formula, space group, case, functional, remark, activation energy of diffusion at a fixed vacancy concentration [eV]
Ti2N, P42/mnm, "Na migration by the vacancy mechanism, on Ti's site, paired with a vacancy of Ti", r2SCAN meta-GGA, this method missed its lab check, 2.05
cubic OsAl, "Pm3̄m, cubic", "vacancy-assisted Cu migration, substitutional on the Os site, paired with V_Os", optB86b-vdW on r²SCAN geometries, the same calculation in r2SCAN missed its lab check; an upper bound, 2.71
cubic Ni₃Si, "Pm3̄m, cubic", "vacancy-assisted W migration, substitutional on the Ni site, paired with V_Ni", PBEsol on r²SCAN geometries, the same calculation in r2SCAN missed its lab check; an upper bound, 0.75
TaN, P-6m2, "In migration by the vacancy mechanism, on N's site, paired with a vacancy of N", RPBE on r²SCAN geometries, the same calculation in r2SCAN missed its lab check; may not be converged with the cell's size; a structure wasn't relaxed in its final electronic state, 2.90
cubic RuTi, "Pm3̄m, cubic", "vacancy-assisted Y migration, begun from Y on an Ru site and an Ru vacancy, lowest pair configuration with Y relocated to an Ti site", optB86b-vdW on r²SCAN geometries, the same calculation in r2SCAN missed its lab check; a structure wasn't relaxed in its final electronic state; may not be converged with the cell's size; an upper bound, 3.28
cubic HfC, "Fm3̄m, cubic", "vacancy-assisted Al migration, substitutional on the C site, paired with V_C", RPBE on r²SCAN geometries, the same calculation in r2SCAN missed its lab check, 2.63
cubic RhAl, "Pm3̄m, cubic", "vacancy-assisted W migration, substitutional on the Rh site, paired with V_Rh", RPBE on r²SCAN geometries, the same calculation in r2SCAN missed its lab check, 3.49
tetragonal TiTaN₂, "I4₁/amd, tetragonal", "vacancy-assisted Ge migration, alloy with ordered site occupancy, diffusing atom at a N lattice site, forming a pair with a missing N atom", PBEsol on r²SCAN geometries, the same calculation in r2SCAN missed its lab check, 2.09
hexagonal NbN, "P6̄m2, hexagonal", "vacancy-assisted Bi migration, substitutional on the N site, paired with V_N", PBEsol on r²SCAN geometries, the same calculation in r2SCAN missed its lab check; an upper bound, 3.24
cubic RuSi, "Pm3̄m, cubic", "vacancy-assisted Ga migration, substitutional on the Ru site, paired with V_Ru", optB86b-vdW on r²SCAN geometries, the same calculation in r2SCAN missed its lab check; may not be converged with the cell's size, 3.10
Nb2N, P-31m, "Ta migration by the vacancy mechanism, on Nb's site, paired with a vacancy of Nb", r2SCAN meta-GGA, this method missed its lab check, 3.44
tetragonal Ru₂Al₃, "I4/mmm, tetragonal", "vacancy-assisted Mo migration, substitutional on the Al site, paired with V_Al", RPBE on r²SCAN geometries, the same calculation in r2SCAN missed its lab check, 0.74
orthorhombic Ni₂Si, "Pnma, orthorhombic", "vacancy-assisted Zr migration, Ni-substitutional, in a pair with V_Ni, axes chosen so that c > a > b", r2SCAN meta-GGA, this method missed its lab check; an upper bound, 1.38
Ni2Al3, P-3m1, "Os migration by the vacancy mechanism, on Al's site, paired with a vacancy of Al", optB86b-vdW on r²SCAN geometries, the same calculation in r2SCAN missed its lab check, 1.10
orthorhombic IrSi, "Pnma, orthorhombic", "vacancy-assisted Re migration, Ir-substitutional, in a pair with V_Ir, axes chosen so that c > a > b", RPBE on r²SCAN geometries, the same calculation in r2SCAN missed its lab check, 2.62
hexagonal Ti₃SiC₂, "P6₃/mmc, hexagonal", "vacancy-assisted Na migration, substitutional on the Si site, paired with V_Si", PBEsol on r²SCAN geometries, the same calculation in r2SCAN missed its lab check, 0.97